Simulation summary

amorphous SiO2 surface at a coverage of 4.1 OH per nm², C atom (in a molecule with no bond to the surface; bonded to 3 H and C; 0.7 Å below the adsorbate-free surface's top heavy atom; one of 2 alike) of intact adsorbed (3-aminopropyl)triethoxysilane, coverage 0.69 per nm² by r2SCAN ΔSCF on r2SCAN+rVV10 geometries (remark: not checked against measurements; one small patch, and a learned potential made the glass; the surface is metastable, as it has a lower form) -> core-level C 1s binding-energy shift (relative to C bonded to 3 H and C in gaseous APTES) -0.02 eV, initial-state part of the C 1s shift (relative to C bonded to 3 H and C in gaseous APTES) 0.83 eV, final-state (screening) part of the C 1s shift (relative to C bonded to 3 H and C in gaseous APTES) -0.85 eV
clean Ru(0001), C atom (bonded to 3 H and C; C-C 1.50 Å; one of 3 alike) of intact adsorbed Si(OEt)4, coverage 0.99 per nm² by r2SCAN ΔSCF on r2SCAN+rVV10 geometries (remark: not checked against measurements; the hole is probably overscreened in this small cell) -> core-level C 1s binding-energy shift (relative to C bonded to 3 H and C in gaseous Si(OEt)4, after adding the adsorbate-free surface's work function) -0.05 eV, final-state (screening) part of the C 1s shift (relative to C bonded to 3 H and C in gaseous Si(OEt)4, after adding the adsorbate-free surface's work function) -2.10 eV
clean Mo(110), C atom (bonded to 2 H and 2 C; one of 2 alike) of intact adsorbed tricarbonyl(1,3-cyclohexadiene)ruthenium, coverage 0.89 per nm² by r2SCAN ΔSCF on r2SCAN+rVV10 geometries (remark: not checked against measurements; a charge-transfer final state, so the main line may lie higher) -> core-level C 1s binding-energy shift (relative to C bonded to 2 H and 2 C in gaseous Ru(chd)(CO)3, after adding the adsorbate-free surface's work function) -1.22 eV, final-state (screening) part of the C 1s shift (relative to C bonded to 2 H and 2 C in gaseous Ru(chd)(CO)3, after adding the adsorbate-free surface's work function) -1.59 eV
amorphous HfO2 surface at a coverage of 6.7 OH per nm², C atom (bonded to H, C and N; 0.5 Å below the adsorbate-free surface's top heavy atom) of intact adsorbed imidazole, coverage 0.84 per nm² by PBEsol ΔSCF on r2SCAN+rVV10 geometries (remark: not checked against measurements; one small patch, and a learned potential made the glass) -> core-level C 1s binding-energy shift (relative to C bonded to H, C and N in gaseous imidazole, 1.37 and 1.37 Å from its heavy neighbours) -0.85 eV